Simulation summary

Crystal  Space group  System  Method  Remark  Calculated smallest direct gap [eV]
SrCaNBr  P3̄m1  -  DFT (LDA)  -  1.999
SnGeSi₄  P3m1  -  HISS  -  1.156
1T-PtS₂  -  -  HSE06+D3(BJ)  doubtful: it relaxed to a cell whose proportions differ from the given one's by over 8%  1.412
Cd₃Zn₄Se₇  R3m  (0001)-plane biaxial strain: +2%  GW (G0W0 from r²SCAN)  -  1.646